PBEsol gives Nb4AsP3 (C2) (+2.4% [010] uniaxial strain) (remark: doubtful) an average DOS within approximately ±0.2 eV of the Fermi level of 0.150 states/eV per atom. r²SCAN predicts that InGaNAs (R3m) (+2.4% biaxial strain parallel to (0001), zero out-of-plane strain) has an average DOS within approximately ±0.2 eV of the Fermi level of 0.200 states/eV per atom, an energy difference ΔE with respect to the unstrained lattice of 10.70 meV per atom and a ⟨σ_∥⟩ (tension positive) of 3.564 GPa. LDA gives Ni an average DOS within approximately ±0.2 eV of the Fermi level of 1.622 states/eV per atom, a mean Fermi velocity ⟨v_F⟩ of 2.910 10⁵ m/s, a spin polarization near the Fermi level of -80.10 %, a polycrystalline shear modulus in the Voigt-Reuss-Hill approximation of 112.8 GPa, a Hill Young's modulus E_H of 295.6 GPa and an elastic constant C11 of 351.5 GPa. Measurements on it find a shear modulus of 78 GPa (approximate), a Young's modulus of 207 GPa and a C11 of 246.5 GPa (fcc). LDA predicts that a two-dimensional crystal of NbMoO4 has an average DOS within approximately ±0.2 eV of the Fermi level of 0.333 states/eV per atom. PBE gives SrNiOTe (Cmcm) (under 2 GPa) (remark: doubtful: the average over energy may be far from the value at the Fermi level itself, and can even change the other way) an average DOS within approximately ±0.2 eV of the Fermi level of 0.452 states/eV per atom. PBEsol predicts that L21 ScCu2In has an average DOS within approximately ±0.2 eV of the Fermi level of 0.386 states/eV per atom and a mean Fermi velocity ⟨v_F⟩ of 6.109 10⁵ m/s. LDA gives CoNiB2 (P2_1/m) an average DOS within approximately ±0.2 eV of the Fermi level of 0.471 states/eV per atom. LDA gives CrCuAs (P-62m) (remark: not the ground state) an average DOS within approximately ±0.2 eV of the Fermi level of 0.474 states/eV per atom, a spin polarization near the Fermi level of 34.94 % and a highest spin moment of any atom of 3.746 μ_B. PBEsol predicts that WS3 (Pm-3m) has an average DOS within approximately ±0.2 eV of the Fermi level of 0.622 states/eV per atom, a mean Fermi velocity ⟨v_F⟩ of 5.418 10⁵ m/s, a polycrystalline shear modulus in the Voigt-Reuss-Hill approximation of 44.14 GPa, a Hill Young's modulus E_H of 116.0 GPa, an elastic constant C11 of 238.0 GPa and an elastic constant C12 of 37.24 GPa. revPBE predicts that Nb2W3C2N3 (Pm) has an average DOS within approximately ±0.2 eV of the Fermi level of 0.179 states/eV per atom. PBEsol predicts that SnZnO2 (P-4m2) has an average DOS within approximately ±0.2 eV of the Fermi level of 0.059 states/eV per atom. PBE+SOC gives TaP (P-6m2) an average DOS within approximately ±0.2 eV of the Fermi level of 0.138 states/eV per atom. PBEsol predicts that Ta2Be (I4/mcm) has an average DOS within approximately ±0.2 eV of the Fermi level of 0.683 states/eV per atom, an isotropically averaged Drude plasma energy of 4.400 eV, a bare in-plane plasma frequency ω_p,ab of 3.919 eV, an unscreened plasma frequency along c of 5.231 eV, a ⟨ρλ⟩ (orientational average) of 10.24 10⁻¹⁶ Ω m² and a basal-plane resistivity scaling figure of merit (ρ_0λ) of 13.28 10⁻¹⁶ Ω m². r²SCAN predicts that NaMgNdHg (F-43m) (-2% uniaxial strain along [001]) (remark: not the ground state) has an average DOS within approximately ±0.2 eV of the Fermi level of 1.671 states/eV per atom, a mean Fermi velocity ⟨v_F⟩ of 1.857 10⁵ m/s, a spin polarization near the Fermi level of 44.84 %, a highest spin moment of any atom of 3.264 μ_B, an energy difference ΔE with respect to the unstrained lattice of -4.321 meV per atom and a uniaxial stress (tension positive) of -0.247 GPa. LDA gives Pb2TeS (Fmmm) an average DOS within approximately ±0.2 eV of the Fermi level of 0.343 states/eV per atom. LAK gives CoNiTi2O6 (R3) (+1.5% uniaxial strain along [0001]) an average DOS within approximately ±0.2 eV of the Fermi level of 0.693 states/eV per atom, a spin polarization near the Fermi level of -100 % and a highest spin moment of any atom of 2.666 μ_B.